Formula, Method, Remark, Adsorption free energy in the harmonic approximation at 200 °C and 10 Pa [eV], Adsorption free energy in the harmonic approximation at 300 °C and 10 Pa [eV], Adsorption free energy in the harmonic approximation at 400 °C and 10 Pa [eV]
H2O on Ni/Si-terminated NiSi(111), r2SCAN+rVV10//rev-vdW-DF2, the same calculation in rev-vdW-DF2 missed its lab check on binding energies, 0.33, 0.55, 0.77